Computed values

Compound  Symmetry  Theory  Result
ScPoAt  Pmmn  r2SCAN+rVV10  field gradient Vzz (Sc) 1.61 ×10²¹ V/m²; field gradient's asymmetry (Sc) 0.46; quadrupole coupling size (Sc) 8.56 MHz; highest NQR line (Sc) 1.79 MHz; field gradient Vzz (Po) 9.58 ×10²¹ V/m²; field gradient's asymmetry (Po) 0.19
BaRuSi  P4/nmm  DFT (r2SCAN)  field gradient Vzz (Ba) -6.32 ×10²¹ V/m²; field gradient's asymmetry (Ba) 0.00; quadrupole coupling size (Ba) 36.1 MHz; highest NQR line (Ba) 18.0 MHz; field gradient Vzz (Ru) 9.84 ×10²¹ V/m²; field gradient's asymmetry (Ru) 0.00
Ba3Ce2ThBi6  C2/m  r2SCAN+rVV10  field gradient Vzz (Th) 3.70 ×10²¹ V/m²; field gradient's asymmetry (Th) 0.01; quadrupole coupling size (Th) 278 MHz; highest NQR line (Th) 83.4 MHz
Sr8Sb5I  I-4  r2SCAN+rVV10  field gradient Vzz (I) 1.37 ×10²¹ V/m²; field gradient's asymmetry (I) 0.00; quadrupole coupling size (I) 22.8 MHz; highest NQR line (I) 6.83 MHz
Pd7BiSb2  I4/mmm  DFT (r2SCAN)  field gradient Vzz (Bi) 9.04 ×10²¹ V/m²; field gradient's asymmetry (Bi) 0.00; quadrupole coupling size (Bi) 92.2 MHz; highest NQR line (Bi) 15.4 MHz; field gradient Vzz (Sb) -5.16 ×10²¹ V/m²; field gradient's asymmetry (Sb) 0.00
SrPb2NpO6  R3  r2SCAN+U  field gradient Vzz (Sr) 3.48 ×10²¹ V/m²; field gradient's asymmetry (Sr) 0.00; quadrupole coupling size (Sr) 25.7 MHz; highest NQR line (Sr) 4.28 MHz
ScRu3Sn2  P-3m1  DFT (r2SCAN)  field gradient Vzz (Sc) 0.08 ×10²¹ V/m²; field gradient's asymmetry (Sc) 0.00; quadrupole coupling size (Sc) 0.420 MHz; highest NQR line (Sc) 0.090 MHz
Pt6CuAl5  Immm  DFT (r2SCAN)  field gradient Vzz (Cu) -3.13 ×10²¹ V/m²; field gradient's asymmetry (Cu) 0.29; quadrupole coupling size (Cu) 16.7 MHz; highest NQR line (Cu) 8.44 MHz
Sc3RhZn3Ge2  P-62m  DFT (r2SCAN)  field gradient Vzz (Zn) -3.29 ×10²¹ V/m²; field gradient's asymmetry (Zn) 0.73; quadrupole coupling size (Zn) 9.70 MHz; highest NQR line (Zn) 2.68 MHz; field gradient Vzz (Ge) -7.11 ×10²¹ V/m²; field gradient's asymmetry (Ge) 0.00
LaEu3V4O16  C222  DFT (r2SCAN)  field gradient Vzz (La) -2.53 ×10²¹ V/m²; field gradient's asymmetry (La) 0.59; quadrupole coupling size (La) 12.6 MHz; highest NQR line (La) 2.60 MHz
Y4CuAg2Al  R-3m  DFT (r2SCAN)  field gradient Vzz (Al) -0.60 ×10²¹ V/m²; field gradient's asymmetry (Al) 0.00; quadrupole coupling size (Al) 2.14 MHz; highest NQR line (Al) 0.641 MHz
Sr2In17  R-3m  DFT (r2SCAN)  field gradient Vzz (Sr) -0.31 ×10²¹ V/m²; field gradient's asymmetry (Sr) 0.00; quadrupole coupling size (Sr) 2.32 MHz; highest NQR line (Sr) 0.387 MHz
LaY3Mn4Si4  P4mm  DFT (r2SCAN)  field gradient Vzz (La) 1.51 ×10²¹ V/m²; field gradient's asymmetry (La) 0.00; quadrupole coupling size (La) 7.53 MHz; highest NQR line (La) 1.61 MHz
Ba2CdAl7  P-4m2  DFT (r2SCAN)  field gradient Vzz (Ba) 2.99 ×10²¹ V/m²; field gradient's asymmetry (Ba) 0.54; quadrupole coupling size (Ba) 17.1 MHz; highest NQR line (Ba) 8.94 MHz; field gradient Vzz (Cd) -7.49 ×10²¹ V/m²; field gradient's asymmetry (Cd) 0.00
Th2Re2Si2C  C2/m  DFT (r2SCAN)  field gradient Vzz (Th) 11.1 ×10²¹ V/m²; field gradient's asymmetry (Th) 0.93; quadrupole coupling size (Th) 833 MHz; highest NQR line (Th) 223 MHz; field gradient Vzz (Re) -16.6 ×10²¹ V/m²; field gradient's asymmetry (Re) 0.65
LaAgAl  C2/m  DFT (r2SCAN)  field gradient Vzz (Al) 1.47 ×10²¹ V/m²; field gradient's asymmetry (Al) 0.74; quadrupole coupling size (Al) 5.21 MHz; highest NQR line (Al) 1.44 MHz
Y4CoIn  C2/c  DFT (r2SCAN)  field gradient Vzz (Co) 1.23 ×10²¹ V/m²; field gradient's asymmetry (Co) 0.79; quadrupole coupling size (Co) 12.5 MHz; highest NQR line (Co) 2.50 MHz; field gradient Vzz (In) 10.0 ×10²¹ V/m²; field gradient's asymmetry (In) 0.76
LaIrCuSi2  I-4m2  DFT (r2SCAN)  field gradient Vzz (La) -3.82 ×10²¹ V/m²; field gradient's asymmetry (La) 0.00; quadrupole coupling size (La) 19.0 MHz; highest NQR line (La) 4.08 MHz; field gradient Vzz (Cu) 2.58 ×10²¹ V/m²; field gradient's asymmetry (Cu) 0.00
RhSb  Pnma  DFT (r2SCAN)  field gradient Vzz (Rh) -1.14 ×10²¹ V/m²; field gradient's asymmetry (Rh) 0.60; field gradient Vzz (Sb) 13.4 ×10²¹ V/m²; field gradient's asymmetry (Sb) 0.73; quadrupole coupling size (Sb) 176 MHz; highest NQR line (Sb) 48.7 MHz
GaTiSe3  P2_1/m  r2SCAN+rVV10  field gradient Vzz (Ga) 10.2 ×10²¹ V/m²; field gradient's asymmetry (Ga) 0.28; quadrupole coupling size (Ga) 42.2 MHz; highest NQR line (Ga) 21.4 MHz; field gradient Vzz (Ti) 1.57 ×10²¹ V/m²; field gradient's asymmetry (Ti) 0.91
YSc2Ni2  P4/mbm  DFT (r2SCAN)  field gradient Vzz (Ni) -4.85 ×10²¹ V/m²; field gradient's asymmetry (Ni) 0.79; quadrupole coupling size (Ni) 19.0 MHz; highest NQR line (Ni) 10.4 MHz
AgCrO4  P2_1/c  DFT (r2SCAN)  field gradient Vzz (Ag) 3.72 ×10²¹ V/m²; field gradient's asymmetry (Ag) 0.49; field gradient Vzz (Cr) 6.48 ×10²¹ V/m²; field gradient's asymmetry (Cr) 0.21; quadrupole coupling size (Cr) 23.5 MHz; highest NQR line (Cr) 11.8 MHz
Ba6P2NS  P2_1/c  r2SCAN+rVV10  field gradient Vzz (P) -1.45 ×10²¹ V/m²; field gradient's asymmetry (P) 0.87; field gradient Vzz (N) 0.87 ×10²¹ V/m²; field gradient's asymmetry (N) 0.42; quadrupole coupling size (N) 0.430 MHz; highest NQR line (N) 0.367 MHz
BaNi2Ge2  I4/mmm  DFT (r2SCAN)  field gradient Vzz (Ba) -9.41 ×10²¹ V/m²; field gradient's asymmetry (Ba) 0.00; quadrupole coupling size (Ba) 53.7 MHz; highest NQR line (Ba) 26.8 MHz; field gradient Vzz (Ni) 0.83 ×10²¹ V/m²; field gradient's asymmetry (Ni) 0.00
LiScOS  P2_1/c  DFT (r2SCAN)  field gradient Vzz (S) -1.52 ×10²¹ V/m²; field gradient's asymmetry (S) 0.81; quadrupole coupling size (S) 2.54 MHz; highest NQR line (S) 1.40 MHz
C38H32As2  C2  r2SCAN+rVV10  field gradient Vzz (As) -25.4 ×10²¹ V/m²; field gradient's asymmetry (As) 0.03; quadrupole coupling size (As) 191 MHz; highest NQR line (As) 95.5 MHz
Hf3Ga2Sb  Pbcm  DFT (r2SCAN)  field gradient Vzz (Sb) -10.2 ×10²¹ V/m²; field gradient's asymmetry (Sb) 0.03; quadrupole coupling size (Sb) 134 MHz; highest NQR line (Sb) 40.3 MHz
Ba2CuZrS5  Cmc21  r2SCAN+rVV10  field gradient Vzz (Cu) -4.17 ×10²¹ V/m²; field gradient's asymmetry (Cu) 0.42; quadrupole coupling size (Cu) 22.2 MHz; highest NQR line (Cu) 11.4 MHz; field gradient Vzz (Zr) -5.79 ×10²¹ V/m²; field gradient's asymmetry (Zr) 0.56
LuSF  R-3m  DFT (r2SCAN)  field gradient Vzz (S) 1.37 ×10²¹ V/m²; field gradient's asymmetry (S) 0.00; quadrupole coupling size (S) 2.31 MHz; highest NQR line (S) 1.15 MHz; field gradient Vzz (F) -2.70 ×10²¹ V/m²; field gradient's asymmetry (F) 0.00
YPd6Au6  Immm  DFT (r2SCAN)  field gradient Vzz (Y) -0.74 ×10²¹ V/m²; field gradient's asymmetry (Y) 0.08
Y6MgSe8  Fm-3m  r2SCAN+rVV10  field gradient Vzz (Y) -0.60 ×10²¹ V/m²; field gradient's asymmetry (Y) 0.37; field gradient Vzz (Mg) 0.00 ×10²¹ V/m²
CsYFeS3  P2_1/m  r2SCAN+rVV10  field gradient Vzz (Fe) -4.22 ×10²¹ V/m²; field gradient's asymmetry (Fe) 0.92